First-principles data

MgZnO2 (Pmm2), Pmm2 order by SevenNet-l3i5 (machine-learned potential) → relative energy E_rel (reference: Pm ordering) 2.439 meV per atom